DFT results

Task: estimate the rVV10 result for C$_{16}$H$_{10}$ZnN$_4$S$_4$ (C2).
Answer: calculated band gap 2.5 eV

Task: estimate the r²SCAN result for the Pt-Ag compound Pt$_4$Ag$_3$ (R3).
Answer: volume 16 Å³/atom

Q: What does DD-r²SCANH give for chalcopyrite AlCuSe$_2$?
A: The calculated smallest direct gap is 2.362 eV.
Experimentally, it has a band gap of 2.7 eV (chalcopyrite, 298 K).

Task: estimate the PBEsol result for Ti$_2$HfSiC$_4$ (P3m1).
Answer: calculated smallest direct gap 0.828 eV

Task: estimate the PBEsol result for the Ir-Ni compound Ir$_2$Ni (Cmcm).
Answer: density of states within about 0.2 eV of the Fermi level 1.185 states/eV per atom, shear modulus (Hill average) 167.4 GPa, Young's modulus (Hill average) 430.4 GPa, Poisson's ratio (Hill average) 0.285, longitudinal speed of sound in a polycrystal 5.423 km/s and transverse speed of sound in a polycrystal 2.973 km/s

Task: estimate the MACE-MPA-0 (machine-learned potential) result for the Mn-Ni-Li compound MnNi$_2$Li (Fm$\bar{3}$m).
Answer: lowest optical phonon at the zone centre (negative if imaginary) 170.2 cm⁻¹

Task: estimate the SCAN result for tetragonal TiCaO$_3$ (I4/mcm) (-1.5% uniaxial strain along [001]).
Answer: hole mass (harmonic mean over directions) 1.887 m_e, energy relative to the unstrained cell 3.096 meV/atom and uniaxial stress, positive in tension -5.447 GPa

Task: estimate the PET-OMat-S+D3(BJ) (machine-learned potential) result for Ag$_2$SrGeS$_4$ (Pmn2$_1$) (-1.5% biaxial strain in the (100) plane) (remark: doubtful: it relaxed to a cell whose proportions differ from the given one's by over 8%).
Answer: volume 23 Å³/atom

Task: estimate the vdW-DF2 result for MgBi2O6 (P-31m).
Answer: bulk modulus 89 GPa

Q: What does r²SCAN give for hcp Ni (P6$_3$/mmc)?
A: The lowest optical phonon at the zone centre (negative if imaginary) is 111.9 cm⁻¹.

Q: What does PBEsol give for the lanthanum ruthenium indium boride LaRu$_2$In$_2$B (P4/mmm)?
A: The formation energy is -0.4 eV/atom.

Q: What does r²SCAN give for the Y-Pt-Mg-Ga compound Y$_2$Pt$_4$MgGa (P$\bar{3}$m1)?
A: The density of states within about 0.2 eV of the Fermi level is 0.414 states/eV per atom.

Task: estimate the HSE06+D3(BJ) result for Re$_2$Mo$_2$S$_5$Te$_3$ (P3m1).
Answer: volume 19 Å³/atom

Q: What does HSE06 give for the titanium molybdenum arsenide TiMoAs$_2$ (Pmc2$_1$)?
A: The density of states within about 0.2 eV of the Fermi level is 0.276 states/eV per atom.

Q: What does BLYP give for the Pt-Co-Al compound Pt$_4$CoAl$_5$ (P4/mmm)?
A: The magnetic moment is 0.1 μB/atom.

Q: What does r²SCAN give for Sr$_3$Ga$_3$Ge$_2$TaO$_{14}$ (P321)?
A: The formation energy is -2.6 eV/atom.